First-principles data

With PET-MAD-S 1.6 (machine-learned potential), we obtain for the point defect In_Sn (site 1 of 2) in ordered Sn₀.₅Ge₀.₂₅Si₀.₂₅O₂ (Imm2) (1 in 8) an energy of substitution of 1.81 eV. With PET-OMat-S (machine-learned potential), we obtain for the (110) surface of IrCo2Ga3 (P4/mmm) (4.1 Å film) a γ_surf of 1.38 J/m^2.